Within PBEsol, Cu2CdGeSe3Te [Cm] (+1% uniaxial strain along [010], other dimensions held) is found to have a lowest q = 0 optical phonon frequency ν_opt (minus sign if imaginary) of 44.35 cm^-1.
Within HSE06, half-Heusler HfPtGe (+3.6% uniaxial strain along [001]) is found to have a theoretical minimum vertical band gap of 1.736 eV, a strain energy per atom of 10.28 meV/atom and a uniaxial stress (tension positive) of 4.734 GPa.
Within LDA, orthorhombic Ti3MoCN3 [#25] is found to have an average DOS within approximately ±0.2 eV of the Fermi level of 0.433 states/eV per atom.
orthorhombic Ti2Pd [#69] was studied in HSE06, where its average DOS within approximately ±0.4 eV of the Fermi level equals 0.502 states/eV per atom and its largest normal-mode wavenumber at the simulation cell's Brillouin-zone center equals 336.5 cm^-1.
MnPt8 [I4/mmm] was studied in MACE-MPA-0 (machine-learned potential), where its lowest q = 0 optical phonon frequency ν_opt (minus sign if imaginary) equals 79.98 cm^-1.
tetragonal MgSnO2 [#107] (+0.5% biaxial strain in the (100) plane) was studied in LDA, where its strain energy per atom equals 0.080 meV/atom and its direction-averaged in-plane stress σ_ip (positive for tension) equals 0.268 GPa.
Within vdW-DF-C09, Ca2RhZn3 [R-3m] is found to have a formation energy from the elements of -0.42 eV atom⁻¹.
cubic LiLuRuH6 [#216] was studied in PBEsol+SOC, where its average electron effective mass equals 0.64 m₀.
orthorhombic Ni6TaSb [#65] was studied in HSE06, where its theoretical band gap equals 0.00 eV.
BaRh3B2 [P6/mmm] was studied in r²SCAN+SOC, where its cell volume per atom equals 14.1 Å3/atom.
hexagonal RbAlPH [#186] (+3% biaxial strain in the (0001) plane, other dimensions held) was studied in PET-OMAD-S (machine-learned potential) (remark: without LO-TO splitting), where its ω_max(Γ) equals 1615 cm^-1.
Within LAK, cubic IrPTe [#198] is found to have a hole effective mass (harmonic mean over directions) of 0.361 m₀.
monoclinic Ba2CoIr3Cu2 [#6] was studied in r2SCAN, where its Ir–neighbour distance averaged over the 6 closest atoms equals 2.525 Å and its Co–neighbour distance averaged over the 6 closest atoms equals 2.483 Å.
Within r²SCAN+D3(BJ), BiTeF [P3m1] (-0.8% uniaxial strain along [11-20]) (remark: without LO-TO splitting) is found to have an ω_max(Γ) of 178 cm^-1.
Within r2SCAN, hexagonal ordered TaAs0.4P0.6 [#187] is found to have a cell volume per atom of 16.4 Å3/atom.
orthorhombic Sr3Ga2SnSi [#44] was studied in HSE06, where its lowest q = 0 optical phonon frequency ν_opt (minus sign if imaginary) equals 58.04 cm^-1.